Relaxed structures from a DFT study of N on Si's site at the perfect screw dislocation in SiC (F-43m)

They can include metastable forms and reference structures, such as a clean host or a free molecule. Learned potentials proposed many of the starting structures, and made any amorphous part.

The defect in the dipole's cell (C288NSi287, charge +1), relaxed in r2SCAN:
576
Lattice="16.3671 -15.1168 1.5399 15.8743 15.1168 -1.5401 0 0 12.3218" pbc="T T T"
Si 23.154 7.863 -0.742
C 10.636 7.195 -0.569
C 21.362 7.26 -0.578
Si 10.639 5.308 -0.518
Si 12.419 7.832 -0.464
Si 19.551 10.422 -0.456
C 14.234 4.709 -0.379
C 19.577 4.763 -0.431
Si 16.006 5.359 -0.374
C 15.999 7.244 -0.408
Si 17.776 7.892 -0.436
C 12.415 9.717 -0.437
C 17.769 9.778 -0.396
Si 14.19 10.365 -0.365
Si 14.261 2.823 -0.268
C 14.168 12.25 -0.252
Si 15.933 12.908 -0.22
Si 17.885 0.346 -0.024
Si 31.337 0.304 0.025
C 15.873 14.794 -0.022
C 10.927 -0.393 0.053
Si 4.422 0.366 0.071
C 19.779 -2.804 0.31
Si 10.88 -2.282 0.3
C 4.372 2.248 0.3
Si 27.687 2.775 0.328
Si 21.555 -2.182 0.376
C 25.89 2.099 0.41
C 9.13 -2.994 0.527
Si 6.146 2.868 0.506
Si 9.096 -4.822 0.604
C 6.141 4.756 0.584
C 23.394 -5.349 0.66
Si 24.058 5.318 0.697
C 24.061 7.207 0.741
C 7.285 -5.37 0.845
Si 7.936 5.342 0.815
C 7.939 7.234 0.769
Si 25.179 -4.748 0.892
C 25.148 -2.821 0.946
C 22.272 4.709 0.935
Si 9.731 7.84 0.925
Si 22.241 2.828 1.015
Si 20.462 7.9 0.993
C 20.461 9.79 1.038
Si 5.423 -2.139 1.147
C 8.273 -0.464 1.125
C 9.805 2.144 1.077
C 11.55 4.687 1.067
Si 13.328 5.329 1.134
Si 18.679 5.386 1.118
C 13.319 7.215 1.094
C 18.678 7.269 1.088
Si 15.097 7.862 1.132
Si 11.513 10.349 1.086
C 3.65 -2.803 1.204
Si 26.942 -2.252 1.209
C 20.478 2.25 1.212
Si 11.574 2.797 1.18
C 16.907 4.737 1.177
C 15.088 9.747 1.167
Si 16.863 10.397 1.17
C 15.166 2.194 1.311
Si 16.926 2.853 1.288
C 16.835 12.282 1.284
C 26.821 -0.381 1.473
Si 9.949 0.265 1.466
Si 15.232 0.308 1.52
Si 20.544 0.392 1.474
C 13.48 -0.351 1.563
C 5.318 -0.259 1.579
C 18.81 -0.287 1.559
Si 1.748 0.337 1.553
Si 28.636 0.273 1.556
C 15.406 -12.925 1.753
Si 17.174 -12.269 1.775
C 17.1 -2.828 1.773
Si 13.523 -2.238 1.752
Si 18.868 -2.171 1.791
C 28.587 2.155 1.817
Si 3.473 2.874 1.843
C 17.152 -10.381 1.881
Si 13.573 -9.798 1.919
Si 18.928 -9.736 1.943
Si 15.346 -7.258 1.921
C 15.34 -5.37 1.885
Si 17.117 -4.717 1.884
C 11.758 -2.893 1.856
C 11.784 -10.452 1.983
C 13.564 -7.91 1.957
C 18.923 -7.847 1.968
C 20.7 -5.32 2.014
Si 11.764 -4.778 1.96
C 22.474 -2.811 2.027
Si 8.182 -2.253 2.013
Si 9.981 -7.299 2.123
Si 20.704 -7.212 2.064
C 9.985 -5.419 2.124
Si 22.486 -4.711 2.138
Si 6.998 0.443 2.108
C 7.053 2.308 2.098
Si 24.96 2.723 2.1
C 24.944 4.632 2.166
Si 23.156 7.865 2.334
Si 6.378 -4.701 2.447
C 8.856 4.701 2.428
C 26.095 -5.388 2.457
C 6.387 -2.8 2.541
Si 24.222 -2.22 2.473
C 23.133 2.033 2.538
Si 8.858 2.806 2.495
Si 21.364 5.366 2.504
C 10.632 7.215 2.508
C 21.366 7.253 2.491
C 19.581 4.754 2.648
Si 10.641 5.321 2.561
Si 12.417 7.841 2.614
Si 17.775 7.889 2.644
C 12.408 9.728 2.64
Si 19.548 10.416 2.622
C 27.864 -2.884 2.732
N 23.015 0.468 2.741
C 14.23 4.704 2.701
Si 16.004 5.356 2.707
C 15.997 7.241 2.672
C 17.768 9.774 2.683
Si 14.186 10.371 2.714
Si 2.727 -2.178 2.809
Si 29.631 -2.237 2.842
C 12.482 2.16 2.784
C 17.832 2.225 2.847
Si 14.253 2.816 2.813
Si 19.588 2.878 2.763
C 14.16 12.257 2.825
C 24.127 -0.311 2.927
Si 15.927 12.911 2.86
C 29.575 -0.353 3.041
C 21.619 -0.162 3.006
Si 12.537 0.278 3.05
C 10.735 -0.378 3.137
C 2.628 -0.295 3.059
C 16.145 -0.32 3.084
Si 17.893 0.342 3.052
Si 25.939 0.294 3.136
Si 31.334 0.305 3.085
Si 4.364 0.357 3.143
C 15.861 14.796 3.058
C 18.073 -12.893 3.293
Si 14.495 -12.305 3.326
C 14.427 -2.867 3.307
Si 16.191 -2.207 3.277
C 14.472 -10.415 3.435
Si 16.253 -9.762 3.43
Si 14.44 -4.754 3.417
C 19.805 -2.762 3.392
Si 10.836 -2.255 3.379
C 4.37 2.249 3.381
Si 27.684 2.788 3.423
C 19.827 -10.357 3.49
C 16.246 -7.872 3.462
Si 12.664 -7.296 3.515
Si 18.028 -7.223 3.492
C 12.665 -5.409 3.486
C 18.027 -5.326 3.45
Si 19.811 -4.679 3.512
Si 21.599 -2.124 3.465
C 25.901 2.147 3.542
Si 10.879 -9.838 3.572
Si 21.607 -9.725 3.629
C 10.877 -7.95 3.618
C 21.607 -7.84 3.637
C 9.048 -2.826 3.602
Si 6.135 2.923 3.596
C 23.401 -5.347 3.739
Si 9.066 -4.75 3.68
C 6.137 4.786 3.671
Si 23.399 -7.239 3.794
Si 24.056 5.318 3.779
C 24.062 7.21 3.815
C 7.28 -5.358 3.923
Si 7.939 5.35 3.897
C 7.94 7.241 3.85
Si 25.199 -4.759 3.959
C 25.204 -2.889 4.001
C 22.272 4.709 3.995
Si 9.729 7.848 4.012
Si 22.26 2.821 4.118
C 11.544 4.678 4.145
Si 20.46 7.896 4.066
C 20.455 9.781 4.115
Si 5.423 -2.161 4.224
C 9.785 2.117 4.178
Si 13.325 5.325 4.213
Si 18.68 5.382 4.195
C 13.317 7.214 4.171
C 18.676 7.265 4.166
Si 15.096 7.862 4.21
C 15.088 9.749 4.244
Si 11.51 10.354 4.172
Si 16.864 10.399 4.248
C 3.649 -2.814 4.281
Si 26.974 -2.252 4.274
C 20.488 2.245 4.31
Si 11.564 2.783 4.266
C 16.907 4.735 4.256
C 15.166 2.193 4.387
Si 16.927 2.851 4.365
C 16.838 12.286 4.36
C 26.965 -0.376 4.531
C 13.48 -0.355 4.609
C 5.26 -0.294 4.636
C 18.817 -0.281 4.61
Si 1.746 0.337 4.642
Si 15.229 0.306 4.576
Si 28.694 0.279 4.62
Si 6.98 0.416 4.625
Si 20.583 0.383 4.557
Si 9.903 0.24 4.723
C 15.402 -12.925 4.829
Si 13.519 -2.241 4.818
Si 17.172 -12.27 4.852
C 11.754 -2.898 4.912
C 17.1 -2.826 4.853
Si 18.869 -2.165 4.871
C 28.607 2.161 4.896
Si 3.472 2.874 4.925
C 17.152 -10.382 4.96
Si 13.572 -9.794 5.001
Si 18.929 -9.736 5.022
C 13.565 -7.907 5.04
C 18.925 -7.847 5.048
Si 15.346 -7.257 5.003
C 15.341 -5.368 4.967
Si 11.763 -4.782 5.028
Si 17.118 -4.716 4.966
C 11.788 -10.443 5.071
Si 20.707 -7.212 5.143
C 20.706 -5.319 5.094
C 22.502 -2.805 5.111
Si 9.98 -7.299 5.186
C 9.982 -5.418 5.171
Si 22.495 -4.7 5.218
C 7.042 2.24 5.156
Si 24.953 2.795 5.206
Si 8.176 -2.304 5.269
C 24.967 4.689 5.256
Si 23.155 7.864 5.413
Si 6.368 -4.715 5.533
Si 24.301 -2.244 5.489
C 24.433 -0.449 5.536
C 8.847 4.693 5.506
C 26.091 -5.376 5.552
C 6.369 -2.827 5.642
C 8.266 -0.473 5.609
C 23.155 2.247 5.634
Si 8.838 2.798 5.573
Si 10.638 5.311 5.638
Si 21.361 5.382 5.573
C 10.635 7.199 5.583
C 21.364 7.261 5.565
C 19.581 4.756 5.726
Si 12.418 7.836 5.692
Si 17.777 7.892 5.722
C 12.413 9.722 5.717
Si 19.551 10.422 5.7
C 27.859 -2.88 5.823
Si 19.589 2.877 5.842
C 14.234 4.709 5.78
Si 16.006 5.359 5.786
C 15.998 7.245 5.751
C 17.769 9.779 5.763
Si 14.189 10.368 5.792
Si 2.732 -2.172 5.887
Si 29.628 -2.235 5.928
C 12.5 2.164 5.864
C 17.829 2.226 5.928
Si 14.261 2.823 5.891
C 14.167 12.254 5.902
Si 15.932 12.91 5.937
C 29.573 -0.351 6.136
C 2.658 -0.288 6.142
C 21.386 -0.291 6.142
Si 12.621 0.279 6.126
Si 17.885 0.343 6.117
Si 26.025 0.251 6.111
C 15.872 14.796 6.131
C 10.928 -0.393 6.212
C 16.129 -0.319 6.158
Si 31.332 0.306 6.174
Si 4.421 0.366 6.231
Si 23.081 0.45 6.233
C 18.071 -12.892 6.373
Si 14.502 -12.299 6.406
C 14.417 -2.86 6.385
Si 16.183 -2.206 6.353
C 14.477 -10.412 6.514
Si 16.254 -9.762 6.509
C 16.246 -7.875 6.542
C 18.018 -5.34 6.531
Si 14.437 -4.748 6.496
C 19.777 -2.807 6.475
Si 10.88 -2.282 6.459
Si 21.55 -2.157 6.53
C 4.372 2.247 6.46
Si 27.689 2.789 6.496
C 19.826 -10.356 6.571
Si 12.666 -7.282 6.596
Si 18.025 -7.228 6.571
C 12.66 -5.395 6.566
Si 19.797 -4.697 6.592
C 25.91 2.131 6.602
Si 10.885 -9.806 6.656
Si 21.605 -9.72 6.719
C 10.88 -7.916 6.7
C 21.607 -7.836 6.721
C 9.131 -2.994 6.686
Si 6.145 2.867 6.666
C 6.141 4.754 6.744
C 23.401 -5.342 6.825
Si 9.097 -4.822 6.763
Si 23.4 -7.237 6.877
Si 24.064 5.354 6.861
C 7.94 7.228 6.929
C 24.066 7.235 6.903
C 7.286 -5.369 7.001
Si 7.935 5.338 6.975
Si 25.19 -4.746 7.066
C 25.182 -2.848 7.141
C 22.258 4.795 7.09
Si 9.736 7.825 7.085
Si 20.463 7.905 7.146
C 9.805 2.144 7.237
Si 22.256 2.943 7.177
C 11.549 4.687 7.225
C 18.679 7.271 7.245
C 20.462 9.794 7.194
Si 11.517 10.34 7.249
Si 5.422 -2.139 7.306
C 8.273 -0.464 7.285
Si 11.574 2.797 7.339
C 16.908 4.737 7.336
Si 13.328 5.329 7.293
Si 18.681 5.387 7.273
C 13.318 7.216 7.252
Si 15.097 7.863 7.291
C 15.086 9.749 7.326
Si 16.863 10.398 7.33
C 3.649 -2.803 7.362
Si 26.961 -2.254 7.372
C 20.495 2.255 7.388
Si 16.926 2.852 7.446
C 16.833 12.283 7.444
C 15.165 2.194 7.47
C 26.898 -0.373 7.646
Si 9.95 0.266 7.625
Si 20.488 0.367 7.626
C 13.482 -0.35 7.722
C 5.317 -0.259 7.739
C 18.759 -0.291 7.709
Si 1.748 0.337 7.71
Si 15.232 0.309 7.675
Si 28.674 0.28 7.716
C 15.406 -12.924 7.91
Si 17.174 -12.268 7.934
C 17.088 -2.832 7.932
Si 13.523 -2.236 7.911
Si 18.851 -2.178 7.947
C 17.153 -10.381 8.04
C 15.338 -5.37 8.045
Si 17.112 -4.721 8.044
C 11.76 -2.888 8.015
C 28.608 2.164 7.976
Si 3.473 2.873 8.003
C 11.795 -10.437 8.147
Si 13.577 -9.792 8.08
Si 18.929 -9.735 8.102
C 13.568 -7.905 8.118
C 18.925 -7.846 8.129
Si 15.347 -7.257 8.082
Si 11.767 -4.772 8.121
Si 20.707 -7.209 8.225
C 20.706 -5.316 8.177
C 22.507 -2.785 8.206
Si 8.184 -2.251 8.172
Si 9.987 -7.284 8.285
C 9.988 -5.407 8.284
Si 22.498 -4.697 8.301
Si 6.998 0.442 8.268
C 7.052 2.307 8.259
Si 24.99 2.824 8.266
C 24.983 4.707 8.329
Si 23.157 7.884 8.496
C 26.107 -5.417 8.621
Si 6.379 -4.698 8.605
C 8.856 4.696 8.589
C 6.387 -2.797 8.7
Si 24.31 -2.261 8.706
Si 23.098 0.487 8.656
C 23.179 2.349 8.684
Si 8.858 2.803 8.656
Si 10.642 5.314 8.723
Si 21.355 5.412 8.664
C 10.635 7.203 8.672
C 21.362 7.285 8.657
C 19.58 4.768 8.808
C 15.997 7.242 8.832
Si 12.418 7.836 8.776
Si 17.776 7.89 8.803
C 12.41 9.722 8.805
C 17.768 9.775 8.843
Si 19.55 10.416 8.783
C 27.879 -2.893 8.896
C 12.482 2.161 8.945
Si 19.584 2.89 8.913
C 14.23 4.704 8.861
Si 16.004 5.356 8.867
Si 14.187 10.368 8.877
Si 2.727 -2.178 8.969
Si 29.642 -2.238 9.004
C 17.829 2.229 9.009
Si 14.253 2.816 8.973
C 14.162 12.255 8.991
Si 15.929 12.91 9.024
C 29.602 -0.352 9.204
C 2.627 -0.295 9.219
C 16.135 -0.32 9.249
C 21.437 -0.249 9.217
Si 12.54 0.28 9.211
Si 17.873 0.345 9.209
Si 31.351 0.307 9.247
C 15.866 14.796 9.224
C 10.737 -0.376 9.298
Si 26.097 0.274 9.282
Si 4.364 0.357 9.304
Si 16.186 -2.208 9.437
C 18.073 -12.893 9.452
Si 14.506 -12.299 9.486
C 14.425 -2.864 9.468
Si 10.839 -2.252 9.54
C 4.369 2.248 9.542
C 14.479 -10.411 9.595
Si 16.256 -9.762 9.59
C 16.246 -7.873 9.623
C 12.669 -5.399 9.646
C 18.017 -5.337 9.61
Si 14.442 -4.75 9.577
C 19.772 -2.798 9.551
Si 21.541 -2.145 9.607
C 24.412 -0.457 9.574
Si 27.711 2.801 9.576
C 19.826 -10.359 9.65
Si 10.899 -9.8 9.732
Si 12.673 -7.282 9.675
Si 18.024 -7.228 9.652
Si 19.795 -4.696 9.67
C 25.936 2.149 9.679
Si 21.605 -9.729 9.789
C 10.893 -7.922 9.78
C 21.605 -7.846 9.797
Si 9.068 -4.742 9.842
C 9.049 -2.82 9.763
Si 6.134 2.921 9.757
C 6.136 4.782 9.832
C 23.403 -5.363 9.902
Si 24.062 5.351 9.935
Si 23.397 -7.251 9.954
C 7.94 7.231 10.012
C 24.064 7.232 9.98
C 7.282 -5.345 10.085
Si 25.216 -4.825 10.134
Si 7.939 5.343 10.058
C 25.247 -2.992 10.2
Si 22.25 2.926 10.221
C 22.257 4.783 10.173
Si 9.734 7.827 10.182
Si 20.459 7.902 10.237
C 9.785 2.116 10.34
C 11.544 4.676 10.309
C 13.318 7.212 10.334
C 18.676 7.269 10.329
C 20.455 9.785 10.283
Si 11.513 10.338 10.341
C 3.65 -2.814 10.442
Si 27 -2.287 10.447
Si 5.424 -2.161 10.386
Si 11.564 2.782 10.429
C 16.906 4.737 10.418
Si 13.325 5.323 10.375
Si 18.678 5.389 10.356
Si 15.097 7.86 10.372
C 15.089 9.747 10.407
Si 16.865 10.398 10.41
C 15.165 2.194 10.549
C 20.491 2.27 10.461
Si 16.924 2.853 10.526
C 16.839 12.285 10.524
C 27.042 -0.395 10.708
Si 15.229 0.308 10.744
Si 20.509 0.398 10.676
C 13.48 -0.353 10.774
C 5.259 -0.294 10.797
C 18.787 -0.287 10.796
Si 1.749 0.337 10.806
Si 28.743 0.276 10.794
Si 6.979 0.415 10.786
Si 9.904 0.241 10.885
C 15.411 -12.923 10.99
Si 17.177 -12.269 11.014
C 17.092 -2.829 11.016
Si 13.52 -2.239 10.981
Si 18.857 -2.178 11.031
C 17.153 -10.382 11.121
C 15.34 -5.368 11.128
Si 17.114 -4.719 11.126
C 11.756 -2.895 11.074
C 28.619 2.16 11.055
Si 3.472 2.873 11.088
C 11.802 -10.431 11.229
Si 13.582 -9.787 11.161
Si 18.929 -9.738 11.183
C 13.57 -7.902 11.2
C 18.922 -7.85 11.209
Si 15.349 -7.255 11.164
Si 11.766 -4.777 11.189
Si 9.986 -7.286 11.346
Si 20.704 -7.22 11.303
C 9.985 -5.409 11.334
C 20.698 -5.33 11.253
C 22.483 -2.825 11.263
C 24.399 -0.491 11.257
C 7.042 2.239 11.318
Si 24.989 2.802 11.313
Si 22.484 -4.722 11.372
Si 8.176 -2.303 11.431
C 24.968 4.684 11.403
Si 24.29 -2.325 11.609
C 26.099 -5.408 11.729
Si 6.369 -4.712 11.697
C 23.163 2.248 11.71
Si 8.838 2.797 11.735
C 8.847 4.692 11.669
C 6.368 -2.825 11.805
C 8.266 -0.473 11.771
Si 22.999 0.46 11.826
Si 21.357 5.381 11.751
C 27.863 -2.896 12
C 12.5 2.164 12.027
Si 19.58 2.89 11.994
Si 2.733 -2.173 12.05
Si 29.631 -2.241 12.098
C 17.827 2.228 12.089
Si 26.036 0.239 12.195
C 29.583 -0.356 12.317
C 2.659 -0.289 12.306
C 16.131 -0.318 12.331
C 21.448 -0.283 12.329
Si 12.621 0.279 12.29
C 18.072 -12.893 12.536
C 14.418 -2.86 12.549
Si 16.185 -2.205 12.519
Si 14.512 -12.297 12.568
C 14.48 -10.411 12.676
C 19.826 -10.357 12.733
Si 16.257 -9.762 12.671
C 16.246 -7.874 12.704
Si 18.024 -7.229 12.732
C 12.661 -5.396 12.728
C 18.017 -5.339 12.691
Si 14.438 -4.748 12.659
Si 10.89 -9.805 12.81
Si 12.667 -7.282 12.756
Si 19.795 -4.701 12.75
Si 21.604 -9.722 12.88
C 10.881 -7.918 12.859
C 21.604 -7.838 12.882
Si 23.398 -7.243 13.036
